gaseous C4F10 (name: decafluorobutane) was studied in binary-encounter-Bethe (BEB) theory on Hartree-Fock orbitals with an ωB97M-V threshold (remark: not checked against measurements; its ionization threshold is unsure), where its total EI cross section (15 eV) equals 0.0850 Å², its total EI cross section (20 eV) equals 0.514 Å², its total EI cross section (30 eV) equals 4.12 Å², its total EI cross section (50 eV) equals 9.45 Å², its total EI cross section (70 eV) equals 12.1 Å² and its total EI cross section (100 eV) equals 13.7 Å².
Within binary-encounter-Bethe (BEB) theory on Hartree-Fock orbitals with an ωB97M-V threshold, gaseous BCl(OH)2 (name: chlorodihydroxyborane) (remark: not checked against measurements) is found to have a total EI cross section (15 eV) of 0.479 Å², a total EI cross section (20 eV) of 1.91 Å², a total EI cross section (30 eV) of 4.41 Å², a total EI cross section (50 eV) of 6.80 Å², a total EI cross section (70 eV) of 7.54 Å² and a total EI cross section (100 eV) of 7.61 Å².
Within binary-encounter-Bethe (BEB) theory on Hartree-Fock orbitals with an ωB97M-V threshold, gaseous SnF4(OH2) (name: aquatetrafluorotin) (remark: not checked against measurements; its ionization threshold is unsure) is found to have a total EI cross section (15 eV) of 0.0309 Å², a total EI cross section (20 eV) of 0.756 Å², a total EI cross section (30 eV) of 3.41 Å², a total EI cross section (50 eV) of 6.40 Å², a total EI cross section (70 eV) of 7.73 Å² and a total EI cross section (100 eV) of 8.38 Å².